Formula, Functional, Remark, Result
fcc Co(100)/ZnAs2(100), r2SCAN+rVV10, this method failed a lab check: work of separation, work of separation 1.84 J/m²
Cmcm ScGe(010) on F-43m BeTe(110), r2SCAN+rVV10, this method failed a lab check: work of separation, work of separation 0.87 J/m²
RuO2(110)/HgCdTe2(001) [zincblende (100)], r2SCAN+rVV10, this method failed a lab check: work of separation, work of separation 0.60 J/m²
Ni2Si(001)/Al4CO4(110), r2SCAN+rVV10, this method failed a lab check: work of separation, work of separation 1.00 J/m²
Li(110) on Mo-ended Mo2B(001) (CuAl2 structure), r2SCAN+rVV10, -, work of separation 2.20 J/m²; work of adhesion (at most twice the metal's surface energy) 1.10 J/m²; contact angle 0 degrees; spacing 2.36 Å
Pd2Si(0001)/Pt2Si3(0001), r2SCAN+rVV10, -, work of separation 2.85 J/m²; shortest distance across 2.51 Å; contact potential -0.07 eV
Ag(111) on B2O3(01−11) (trigonal boria structure), r2SCAN+rVV10, this method failed a lab check: a work of adhesion's change between two substrates, work of separation 0.32 J/m²; work of adhesion (at most twice the metal's surface energy) 0.32 J/m²; contact angle 138 degrees
AgMg(110) on VB(101) (CrB structure), r2SCAN+rVV10, -, work of separation 2.38 J/m²; work of adhesion (at most twice the metal's surface energy) 2.18 J/m²; contact angle 0 degrees; spacing 1.92 Å